DFT results

Crystal	Case	Functional	Remark	Shortest Rh–Rh bond length [Å]	Upper end of the Rh–Rh bond-length range [Å]	Length of the Rh-C bond to the adsorbed species [Å]	Shortest Rh–Co_ads bond distance [Å]	d_max(Rh–Co_ads) [Å]
Rh(111) (clean surface)	surface Rh atom (bonded to 9 Rh, and to C and 2 Co of the adsorbate; level with the adsorbate-free surface's top heavy atom) beside reacted dicobalt hexacarbonyl tert-butylacetylene (split into C10H10Co2O4 (on Rh) and 2 × CO (on Rh)), coverage 1.01 × 10¹⁴ cm⁻²	r²SCAN+rVV10	other products may be lower	2.62	2.78	2.12	2.48	2.61